First-principles data

Ta2WCN2 in Amm2; LDA; E_form -1.0 eV per atom
EuCd3Zn8 in I41/amd; PBE+U; E_form -0.1 eV per atom
HfSnS4 in R-3m; SevenNet-0 (machine-learned potential); E_form -0.8 eV per atom
silver aluminum ditelluride (AgAlTe2) in R3m; LDA; E_form 0.0 eV per atom
MgAgPO4 in Cmcm; MACE-MPA-0+D3(BJ) (machine-learned potential); E_form -2.2 eV per atom
W2Ga2BC in Amm2; revPBE (remark: doubtful: it includes the strain energy of another functional's geometry); E_form 0.3 eV per atom
AgMo7 in Im-3m; SevenNet-0 (machine-learned potential); E_form 0.2 eV per atom
HfSnSi2O8 in I-4; SevenNet-0 (machine-learned potential); E_form -2.6 eV per atom
K3ScI6 in Fm-3m; PBE; E_form -1.4 eV per atom
Hf2TaC3 in P-3m1; PBE (remark: doubtful: it includes the strain energy of another functional's geometry); E_form -0.9 eV per atom
PbB2CGe in Ima2; PBEsol; E_form 0.7 eV per atom
AlGaN2 in P-6m2; PET-MAD-S 1.6 (machine-learned potential) (remark: doubtful: it includes the strain energy of another functional's geometry); E_form -0.6 eV per atom
InGa5Te6 in Cm; PBE+D3(BJ); E_form -0.3 eV per atom
Fe7Co in P-6m2; MACE-MPA-0 (machine-learned potential); E_form 0.1 eV per atom
Pt2LiAg3H4 in C2; r2SCAN (remark: doubtful: it includes the strain energy of another functional's geometry); E_form -0.1 eV per atom
CdO in Fm-3m; LDA; E_form -1.2 eV per atom; vs experiment: formation enthalpy -258.2 kJ/mol (fcc, 298 K)
LaSnRuTiO6 in F-43m; r2SCAN; E_form -2.4 eV per atom
aluminum orthotantalate (AlTaO4) in I4_1/a; PBE; E_form -2.9 eV per atom
PbSi4C5 in R3m; PET-MAD-S 1.6 (machine-learned potential); E_form 0.2 eV per atom
InAlN2 in P3m1; LDA; E_form -0.9 eV per atom
carborundum (SiC) in P6_3/mmc; revTPSS; E_form 0.3 eV per atom; vs experiment: SiC (cubic, beta, F-43m): formation enthalpy -65.3 kJ/mol (298.15 K)
Ba2TiRuO6 in Fm-3m, initially I4/m; PBE; E_form -2.4 eV per atom
Pt5InAs in P4/mmm; PBEsol; E_form -0.3 eV per atom
Sr2Pt5Zn5 in Amm2; PBEsol; E_form -0.6 eV per atom